Computed values

With HSE06, we obtain for NaTlF2 [P4/nmm] a theoretical min. direct gap of 4.00 eV, a theoretical E_gap with SO coupling of 3.80 eV and a theoretical lowest direct bandgap including spin-orbit interaction of 3.82 eV.
Calculations on TlPbO2Br [P21/m] with r2SCAN yield a r²SCAN bandgap excluding SOC of 1.40 eV.
With r²SCAN+SOC, we obtain for PtAu2F6 [P21/c] a valence-band spin-splitting energy of 0.00 meV, a linear-in-k valence-band spin-splitting parameter of 0.00 eV Å, a spin splitting of the conduction band of 0.00 meV and a CB spin-splitting coefficient α of 0.00 eV Å.
Calculations on CrCuBaSe3 [P21/m, monoclinic] with r2SCAN yield an electron band mass of 2.90 m0.
Calculations on Mg2EuSi2 [I4/mmm, tetragonal] with r2SCAN yield an unscreened plasma frequency of 3.16 eV, a root-mean-square Fermi velocity of 4.41 ×10⁵ m/s, a ρλ of 23.8 ×10⁻¹⁶ Ω m², a minimum plasma frequency of 2.87 eV, a ħω_p (max) of 3.66 eV and an electrical resistivity times electron mean free path (ρ·λ) for transport along the best axis of 17.1 ×10⁻¹⁶ Ω m².
Calculations on Ru5Zr3B2 [P4/mbm, tetragonal] with r2SCAN yield a minimum ruthenium–boron bond distance d_min of 2.21 Å, a minimum zirconium–ruthenium bond distance d_min of 2.71 Å and a minimum zirconium–boron bond distance d_min of 2.73 Å.
With r2SCAN, we obtain for TiSc [Pmmn, orthorhombic] a product of resistivity and electron mean free path along the least favourable axis of 96.0 ×10⁻¹⁶ Ω m².
With HSE06, we obtain for Fe2MgO4 [Cmcm, orthorhombic] a maximum magnitude of the atomic-sphere moment μ(Fe) of 3.96 μB and a maximum magnitude of the atomic-sphere moment μ(O) of 0.30 μB. Experimentally, Fe2MgO4 (spinel, Fd-3m) has an ordered moment of 2.48 μB (for Fe, Fe3+ on octahedral B site, 14 mol% Mg on A sites, neutron diffraction).
With r2SCAN, we obtain for Bi2TbLi3S6 [C2/m, monoclinic] a m*_DOS (electrons) of 1.0 m0, an effective density of states at the conduction band edge at 300 K of 2.7e+19 cm^-3, an E_CB2 − E_CB1 of 0.62 eV, an effective mass of a hole (m*h) of 0.49 m0, a m*_DOS,h of 0.67 m0 and an effective DOS Nv (T = 300 K) of 1.4e+19 cm^-3.
With r2SCAN, we obtain for Ti2Na2Sb2O [I4/mmm, tetragonal] a Ti 3d PDOS per atom integrated over occupied states of 2.7, an occupied Ti 3d band center relative to the Fermi level of -2.32 eV, a Sb 5s PDOS per atom integrated over occupied states of 1.7, an occupied Sb 5s band center relative to the Fermi level of -9.41 eV, a Sb 5p PDOS per atom integrated over occupied states of 4.2 and an occupied Sb 5p band center relative to the Fermi level of -2.42 eV.
Calculations on BiLa3Rb4S8 [R-3m, rhombohedral] with r²SCAN+rVV10 yield a m*_DOS (electrons) of 1.3 m0, an effective density of states at the conduction band edge at 300 K of 3.7e+19 cm^-3, an E_CB2 − E_CB1 of 0.00 eV, an effective mass of a hole (m*h) of 1.8 m0, a m*_DOS,h of 7.0 m0 and an effective DOS Nv (T = 300 K) of 4.7e+20 cm^-3.
Calculations on Hf2SbSe2 [R-3m, rhombohedral] with r²SCAN+rVV10 yield a Hf 5d PDOS per atom integrated over occupied states of 2.9, a Sb 5s PDOS per atom integrated over occupied states of 1.5, an occupied Sb 5s band center relative to the Fermi level of -10.87 eV, a Sb 5p PDOS per atom integrated over occupied states of 3.8, an occupied Sb 5p band center relative to the Fermi level of -4.03 eV and a Se 4p PDOS per atom integrated over occupied states of 4.5.
With r2SCAN, we obtain for Al2AgMg6 [P-62m, hexagonal] a reflectance (λ = 450 nm) of 84 %, a reflectance (λ = 550 nm) of 82 %, a reflectance (λ = 633 nm) of 83 % and a reflectance (λ = 650 nm) of 83 %.
Calculations on Sc3NiGa3Sn2 [P-62m] with r2SCAN yield an EFG Vzz (Sn) of -13.9 ×10²¹ V/m² and an asymmetry parameter of the electric field gradient at Sn of 0.00.
With r²SCAN shifted to the HSE06 gap, we obtain for ScY3K4O8 [R-3m, rhombohedral] an optical absorption edge at 1 μm⁻¹ (direct transitions only) of 5.71 eV, a theoretical excess of the optical onset over the energy gap of 0.23 eV, an optical absorption edge at 10 μm⁻¹ (direct transitions only) of 5.97 eV, a direct-transition absorption coefficient α(589 nm) of 0.00 per μm and an ideal solar cell efficiency for a 0.5 μm thick absorber with direct absorption only of 0.0 %.
With r2SCAN, we obtain for Sc6Ir5Ga [Immm] an unscreened plasma frequency of 2.61 eV, a root-mean-square Fermi velocity of 4.77 ×10⁵ m/s, a ρλ of 37.9 ×10⁻¹⁶ Ω m², a minimum plasma frequency of 2.49 eV, a ħω_p (max) of 2.83 eV and an electrical resistivity times electron mean free path (ρ·λ) for transport along the best axis of 36.9 ×10⁻¹⁶ Ω m².
With r2SCAN, we obtain for Ba3Zn8Al3 [Immm] an ε′(633 nm) of -4.7 and an imaginary relative permittivity (2nk) at 633 nm of 25.
With r2SCAN, we obtain for Li3Ag4Zn2 [P-3m1] a bare intraband plasma frequency ħω_p of 7.50 eV, a smallest principal value of unscreened ħω_p of 6.27 eV, a lowest plasmon energy of 8.38 eV, a plasmonic quality factor −ε1/ε2 at 633 nm of 4.6, a solar energy absorption of an opaque layer of 10 % and a fraction of daylight transmitted by a 10-nm-thick film of 45 %.
Calculations on Pt9MnHf2 [P4/mmm, tetragonal] with r²SCAN+SOC yield a MAE per unit volume of -0.83 MJ/m³ and a magnetocrystalline anisotropy (MCA) of -0.98 meV per magnetic atom.
Calculations on CrAgF4 [P21/c, monoclinic] with r²SCAN+U yield a bulk elastic modulus of 61 GPa.
Calculations on Mg2Pd5Sb2 [P4/mmm] with r2SCAN yield a ⟨V_Bader⟩(Mg) of 7.0 Å^3, a ⟨V_Bader⟩(Pd) of 19.7 Å^3 and a ⟨V_Bader⟩(Sb) of 27.5 Å^3.
With r2SCAN, we obtain for C12H24Br2CaN6O7 [C2, monoclinic] a r²SCAN bandgap excluding SOC of 4.90 eV.
Calculations on Sc13Os3Br16 [Pnnm] with r²SCAN+rVV10 yield a Sc 3d PDOS per atom integrated over occupied states of 1.8, an occupied Sc 3d band center relative to the Fermi level of -2.54 eV, an Os 5d PDOS per atom integrated over occupied states of 7.0, an occupied Os 5d band center relative to the Fermi level of -2.43 eV, a Br 4p PDOS per atom integrated over occupied states of 5.4 and an occupied Br 4p band center relative to the Fermi level of -4.92 eV.
With r2SCAN, we obtain for Li2LaCeO2Se2 [P4mm] a minimum cerium–oxygen bond distance d_min of 2.36 Å, a minimum lanthanum–oxygen bond distance d_min of 2.38 Å and a minimum lithium–selenium bond distance d_min of 2.55 Å.